Simulation summary

r2SCAN+rVV10 predicts that the reaction O-H* + InCp → O-In* + CpH (first ligand exchange) on monoclinic HfO$_2$($\bar{1}$11) bearing 2.3 terminal OH and 2.3 bridging OH per nm² (hydroxylated) (simulation box cross-sectional area: 1.31 nm2) (remark: other bonds change too) has a highest occupied level of the slab (after the step, with any gaseous product gone, relative to vacuum) of -6.12 eV, a lowest unoccupied level of the slab (after the step, with any gaseous product gone, relative to vacuum) of -2.22 eV and a change in the cell's outward dipole (after the step, with any gaseous product gone, from the surface before the step) of 0.12 e Å.
r2SCAN+rVV10 gives the reaction O-H* + AlCl3 → O-AlCl2* + HCl (first ligand exchange) on hydroxylated m-ZrO$_2$($\bar{1}$11) (4.5 bridging OH nm⁻²) (simulation box cross-sectional area: 1.33 nm2) a highest occupied level of the slab (before the step, relative to vacuum) of -6.53 eV, a lowest unoccupied level of the slab (before the step, relative to vacuum) of -2.10 eV, a highest occupied level of the slab (after the step, with any gaseous product gone, relative to vacuum) of -7.02 eV and a lowest unoccupied level of the slab (after the step, with any gaseous product gone, relative to vacuum) of -2.64 eV.
r2SCAN+rVV10 predicts that the etch step (*Ge)SiCl3 + H2O(g) → *GeH + SiCl3(OH)(g) (H2O breaking the last Si-Ge back bond) on Ge(111) with a monolayer of H (one on each outermost Ge atom) (simulation box with 1.25 nm² in-plane area) (remark: its k-points omit Γ, so the gap may be too wide) has a highest occupied level of the slab (before the step, relative to vacuum) of -4.97 eV, a lowest unoccupied level of the slab (before the step, relative to vacuum) of -3.48 eV and a highest occupied level of the slab (after the step, with any gaseous product gone, relative to vacuum) of -4.69 eV.
r2SCAN+rVV10 predicts that the etch step (*NH)(*O)Si(OH)2 + H2O(g) → (*O)Si(OH)3 + *NH2 (H2O breaking the Si-N back bond; once the site has reacted with 1 H2O) on amorphous Si2N2O with 1.7 NH2, 3.4 OH and 3.4 NH per nm² (at the Si that starts bonded to O at 1.62, O at 1.63, O at 1.66 and N at 1.71 Å, whose 1.71 Å bond breaks, 1.18 nm² cell) (remark: one patch of a glass that a learned potential made; one site of one small amorphous model; the surface is metastable, as it has a lower form) has a highest occupied level of the slab (before the step, relative to vacuum) of -5.32 eV and a lowest unoccupied level of the slab (before the step, relative to vacuum) of -0.93 eV.
r2SCAN+rVV10 gives the reaction Ti(NMe2)3* → Ti(NMe2)2* + NMe2* (further dissociation; following Ti(NMe2)4 → Ti(NMe2)3* + NMe2*; the grafted Ti is bonded to three O of the surface) on bare anatase TiO2(101) (1.16 nm² cell) a highest occupied level of the slab (before the step, relative to vacuum) of -4.89 eV, a lowest unoccupied level of the slab (before the step, relative to vacuum) of -3.54 eV and a change in the cell's outward dipole (at the transition state, from the surface before the step) of -0.10 e Å.
r2SCAN+rVV10 gives the etch step *YF + HCl(g) → *YF-Cl + H (on 1 O), where Cl is shared with Y and Y (HCl splitting its H-Cl bond) on fluorinated bixbyite Y2O3(111), with 3.1 bridging F per nm² (at a site with one Y that starts bonded to O at 2.21, O at 2.27, O at 2.30, O at 2.32, O at 2.34 and F at 2.40 Å, 1.94 nm² cell) a highest occupied level of the slab (before the step, relative to vacuum) of -6.08 eV, a lowest unoccupied level of the slab (before the step, relative to vacuum) of -1.84 eV and a change in the cell's outward dipole (with the products adsorbed, from the surface before the step) of -0.29 e Å.
r2SCAN+rVV10 predicts that the reaction Y-O-H* + Sn(NMe2)4 → Y-O-Sn(NMe2)3* + HNMe2 (next cycle's ligand exchange; following O-H* + YCp3 → O-Y(C5H5)2* + CpH and then O-Y(C5H5)2* + H2O → O-Y(C5H5)(OH)* + CpH and then O-Y(C5H5)(OH)* + H2O → O-Y(OH)2* + CpH; the grafted Y is bonded to three O and one OH of the surface) on α-cristobalite SiO$_2$(101) surface with 4.9 single silanol groups/nm² (simulation box cross-sectional area: 1.63 nm2) (remark: a surface group had already gained or lost an atom, unlike in the equation; the starting fragment isn't quite the equation's) has a highest occupied level of the slab (after the step, with any gaseous product gone, relative to vacuum) of -5.25 eV, a lowest unoccupied level of the slab (after the step, with any gaseous product gone, relative to vacuum) of -1.45 eV and a change in the cell's outward dipole (after the step, with any gaseous product gone, from the surface before the step) of 0.67 e Å.
r2SCAN+rVV10 predicts that the etch step (*N)2(*NH)Si(CF3) + HF(g) + H2O(g) → (*N)2SiF(CF3) + *NH2 + H2O(g) (HF breaking the Si-N back bond (to *NH), with H2O as the proton's relay) on β-Si3N4(0001) with 6.0 NH2 and 6.0 NH per nm² (1.50 nm² cell) has a highest occupied level of the slab (before the step, relative to vacuum) of -4.63 eV and a lowest unoccupied level of the slab (before the step, relative to vacuum) of -0.63 eV.
r2SCAN+rVV10 predicts that the reaction Cl* + H* → HCl(g) (recombinative desorption) at two top atoms that face each other across a trough (Al-Cl and As-H) on otherwise clean AlAs(110) (1.36 nm² cell) (remark: its k-points omit Γ, so the gap may be too wide) has a highest occupied level of the slab (before the step, relative to vacuum) of -5.89 eV, a lowest unoccupied level of the slab (before the step, relative to vacuum) of -4.10 eV, a highest occupied level of the slab (after the step, with any gaseous product gone, relative to vacuum) of -5.81 eV and a lowest unoccupied level of the slab (after the step, with any gaseous product gone, relative to vacuum) of -3.96 eV.
r2SCAN+rVV10 predicts that the reaction GaCH3(g) + H* → GaH(CH3)* (insertion in a surface bond) at a surface Ge atom next to Ge on H-covered Si(001)-2×1 (2.36 nm² cell) (remark: its k-points omit Γ, so the gap may be too wide) has a highest occupied level of the slab (before the step, relative to vacuum) of -5.38 eV and a lowest unoccupied level of the slab (before the step, relative to vacuum) of -3.39 eV.
r2SCAN+rVV10 predicts that the etch step (*Si)(*SiH)SiF2 + H2O2(g) → (*SiH)SiF2(OH) + *Si(OH) (H2O2 breaking the Si-Si back bond; once the site has reacted with 1 HF) on Si(110) with a monolayer of H (one on each outermost Si atom) (simulation box with 1.25 nm² in-plane area) (remark: its k-points omit Γ, so the gap may be too wide) has a highest occupied level of the slab (before the step, relative to vacuum) of -5.50 eV, a lowest unoccupied level of the slab (before the step, relative to vacuum) of -3.45 eV, a highest occupied level of the slab (after the step, with any gaseous product gone, relative to vacuum) of -5.42 eV and a lowest unoccupied level of the slab (after the step, with any gaseous product gone, relative to vacuum) of -3.33 eV.
r2SCAN+rVV10 gives the etch step ClF3(g) → ClF2 (on 1 As and 1 In) + F (on 1 In) (ClF3 breaking its Cl-F bond) on InAs(110) (clean surface) (simulation box with 1.57 nm² in-plane area) (remark: its k-points omit Γ, so the gap may be too wide) a highest occupied level of the slab (before the step, relative to vacuum) of -5.40 eV and a lowest unoccupied level of the slab (before the step, relative to vacuum) of -3.72 eV.